Computed values

Compound, Symmetry, System, Functional, Remark, Result
tetragonal (P42/nmc) HfO2 with C on 3.12% of the anion sites and compensating vacancies on 3.12% of the O sites, -, "stress-free, Hf32C2O60 cell", r2SCAN+rVV10, "not checked against measurements; the tetragonal cell is distorted, and is tetragonal only on average", one third of the trace of the optical dielectric tensor 4.99
Co substituting for Al at the Σ5 (310)[001] symmetric tilt grain boundary in CsCl-type IrAl, -, "most stable site, one solute atom per 0.85 nm²", r2SCAN meta-GGA, -, "shortest Co-Al distance from the solute 2.38 Å; shortest Co-Ir distance from the solute 2.58 Å; q_Bader of the Co solute 0.15 e; atomic magnetic moment of the Co solute, Hirshfeld partitioning 1.86 Bohr magnetons; Voronoi cell volume of the Co solute 14.5 Å3"
gaseous CFCl2Br, -, name: bromodichlorofluoromethane, G0W0@ωB97X-D3(BJ)//ωB97X-D3(BJ), -, "ionization energy of occupied level 7, counted from the highest, degenerate levels grouped 15.0 eV; ionization energy of occupied level 8, counted from the highest, degenerate levels grouped 18.3 eV"
a free-standing (001) film of 6 cation layers cut from monoclinic (P21/c) Hf0.5Zr0.5O2, -, "Hf and Zr in alternate planes, 2×1 cell, bare, doped with 2 Y for Hf and 1 O vacancy per 53 Å² cell, dopants in the middle layers", r2SCAN+rVV10, not checked against measurements, solution energy relative to bixbyite Y2O3 and monoclinic HfO2 0.553 eV per Y
Au, Fm-3m, "B bound to a monovacancy, B next to 5 Au, including the vacancy's formation, B taken from α-rhombohedral B", r2SCAN+rVV10 on rescaled r2SCAN geometries, not checked against measurements, energy of solution ΔE_sol (ZPE not included) 2.30 eV
wurtzite AlN, P63mc, "Ir on Al's site, charge -2, spin 1, about C3v symmetry, nucleus: N with 4 Al at 1.87 to 1.92 Å, 3.44 Å from the atom with the most spin, mean of 6 alike", r2SCAN on HSE06 geometries, in a test radical the isotropic part was over 25% off the all-electron value, a_iso(¹⁴N) 1.12 MHz; axial part b of the ¹⁴N hyperfine interaction (A∥ = a_iso + 2b) 0.31 MHz
wurtzite GaN, P63mc, "interstitial Au, charge +2, spin 1/2, about Cs symmetry, nucleus: Ga with 4 N at 1.90 to 2.01 Å and 1 Ga at 2.73 Å, 5.69 Å from the atom with the most spin", PBEsol on HSE06 geometries, -, net unpaired spin inside the atomic Voronoi polyhedron 0.000 electrons
cubic Sc2O3, Ia-3, "Re on Sc's site, on the 8a site with 6 O neighbours at a mean 2.12 Å, with the pure elements as reservoirs", r2SCAN with HSE06 band edges, not checked against measurements, "ΔHf (EF = E_VBM + Eg/2) 6.44 eV; energetically most favorable charge state, Fermi level halfway between VBM and CBM 1 e"
amorphous Ta3N5, -, "reaction Ta-N + NH3 → Ta-NH2 + H-N of one molecule with one Ta-N bond, at one 2.06 Å bond picked as typical, with the attacked Ta bonded to 5 N, and the leaving N to 4 Ta at angles of 100°, 112° and 134° to the bond", PBE0-D3(BJ) on r2SCAN+rVV10 geometries, the same calculation in r2SCAN+rVV10 missed its lab check on reaction energies; a learned potential made the glass; other bonds change too; the search is unsure in glasses with a metal; the attacked bond doesn't fully break, "ΔE_rxn (vs. free molecule + empty glass, negative = favourable) 1.30 eV"
Mn substituting for Al at the coincidence interface of Al-terminated θ-CuAl2(001) with two sheets of graphene, -, "one solute atom per 1.08 nm², matched at 3:20 surface cells, rotated by 15°, graphene strained by 3.5% and -0.4%", rev-vdW-DF2, "not checked against measurements; an idealized interface, with no sites tried inside the graphene", min E_seg vs. substitutional solute in bulk CuAl2 (E_seg < 0: segregation favored) -0.01 eV
reaction Ti(CH3)* + H* → Ti* + CH4* on Si/Ti-terminated C54-TiSi2(131) (axes a < b < c), -, -, harmonic transition-state theory on RPBE//rev-vdW-DF2, "the saddle is only one stage's, and another may be higher; DFT didn't follow the whole path", "lg(kf/s⁻¹) at 200 °C, site-normalised, unit coverages 4.8; lg(kf/s⁻¹) at 300 °C, site-normalised, unit coverages 6.4; lg(kf/s⁻¹) at 400 °C, site-normalised, unit coverages 7.4; log₁₀(k_−1/s⁻¹), reverse step, per site with θ = 1 for each reacting adsorbate, T = 300 °C 6.6"
hexagonal BN, -, "magnesium-boron pair (Mg_B–B_N), at the measured lattice, charge +2, spin 1/2, about Cs symmetry, nucleus: Mg with 3 N at 2.15 to 2.18 Å and 1 B at 2.28 Å, part of the defect, 2.28 Å from the atom with the most spin", HSE06 hybrid DFT, "the sign means little, as η is near 1", CQ(²⁵Mg) 11.7 MHz; nuclear quadrupole coupling asymmetry η 0.92
the gas-phase dissociative ionization e⁻ + Co(acac)(C4H6) → Co(C4H6) + acac⁺ (rearranged) + 2 e⁻, -, "acac: acetylacetonato, ligand: butadiene", r2SCAN-D4//ωB97X-D3(BJ), not checked against measurements; a ground state's spin is unsure, thermochemical reaction threshold ΔE(0 K) 12.92 eV
B on Ta's site in amorphous Ta75Si25, -, mean over sites, PBEsol on r2SCAN geometries, not checked against measurements; a learned potential made the glass; some hops differ from the host atom's; sites were chosen for an easy hop of the host's atom, impurity–vacancy binding energy with a neighboring V_Ta (positive values mean attraction) -0.12 eV; vacancy-hop activation energy relative to Ta self-diffusion (migration barrier difference minus binding energy) 0.73 eV
Ga2 O3, R-3c, "corundum-type structure, in shear on (0001) along [2-1-10], other stresses relaxed", r2SCAN meta-GGA, not checked against measurements, engineering shear strain γm corresponding to the stress maximum 15.1 %
HF-induced Si–N bond scission at the Si(OH)2-NH unit of the silicon nitride model ring Si(OH)2NH(SiH2NH) in water, -, "3 further explicit waters, etchant at 1 mol/L, direct path with no adduct", LC-ωPBE-D3(BJ)/SMD//B3LYP-D4, this method missed its lab check; the change with temperature is unreliable; ωB97M-V's Si-N barriers are far below those from measured etch rates, "log₁₀(k_TST/s⁻¹) per bond (80 °C, [etchant] = 1 M) 7.7"
bimolecular oxidative-addition reaction between Ru(CH2CHCHCH2)(CO)2(g) and GeH4(g) producing RuH(CH2CHCHCH2)(GeH3)(CO)2(g), -, -, r2SCAN-D4 on a saddle from the learned potential OrbMol-v2, not checked against measurements; DFT didn't confirm this saddle, Eel(TS) − ΣE_el(isolated reactants) for the singlet path 40.5 kJ mol⁻¹
reaction Ir(hfac)(CO)2(g) + chd(g) → Ir(s) + 7/6 C6H6(g) + 2 CF3CHO(g) + 2 CO(g), -, "chd: 1,3-cyclohexadiene, hfac: hexafluoroacetylacetonate", CCSD(T) with measured sublimation enthalpies, -, ΔH_rxn(298 K) 1.23 eV
"indium gallium oxide (amorphous, 3 In per 1 Ga)", -, "In atom (bonded to 6 O; 2.76 Å from the defect) at interstitial H (charge -1; as a hydroxyl; nearest metals Ga at 2.7 Å, Ga at 2.7 Å, In at 2.8 Å, In at 2.8 Å and Ga at 3.2 Å)", r2SCAN meta-GGA, "such values missed their lab check, which had only other elements; a learned potential made the glass; metals trap two of the electrons, and in HSE06 such forms are almost never as stable as charge +1; includes a lasting rearrangement of the glass", C_Q (e²qQ/h) of ¹¹⁵In -196 MHz; asymmetry parameter of the nuclear quadrupole interaction 0.32
additional ruthenium atom in the amorphous GeO2 matrix, -, "charge 0, mean over cells", r2SCAN meta-GGA, not checked against measurements; a learned potential made the glass; an electronic state is unsure; a lower path may be missing, barrier to diffuse 10 Å from its lowest-energy site 2.44 eV
cleavage of the Hf–O bond by aqueous HF2⁻ in the Hf(OH)3-OHf(OH)3 cluster model of HfO2, -, "4 further explicit waters, etchant at 1 mol/L, a path on which the metal first binds the new group", ωB97M-V/SMD//B3LYP-D4, "this method missed its lab check; includes the metal's uptake of water; the metal may hold too few waters; forms with a further bridge, which can be much lower, were left out", free energy of the product complex with respect to the isolated reactants at 25 °C -170.0 kJ mol⁻¹
stibnite Sb2S3, -, fluorine interstitial defect, r2SCAN+rVV10 with HSE06 band edges, a lower state may be missing; the guest may have taken a host atom's site, most positive thermodynamically stable charge state 5 e
α-quartz SiO2(10-10) bearing 7.6 vicinal Si-OH per nm², -, "surface O atom (bonded to H and Si, and to In of the adsorbate; donating an H bond to O; level with the adsorbate-free surface's top heavy atom) beside the adsorbed product of the step O-H* + InMe3 → O-InMe2* + CH4, coverage 0.76 per nm²", r2SCAN on r2SCAN+rVV10 geometries, the product may have lower forms, ground-state q_Bader(O) -1.51 e; Bader charge of O with the core hole (hole charge included) -0.89 e
clean W(110), -, "C atom (bonded to 3 H and C) of intact adsorbed EtI, coverage 0.88 per nm²", PBEsol ΔSCF on r2SCAN+rVV10 geometries, "not checked against measurements; at best metastable, as a reacted form is lower", "core-level C 1s binding-energy shift (relative to C bonded to 3 H and C in gaseous EtI, after adding the adsorbate-free surface's work function) -1.33 eV"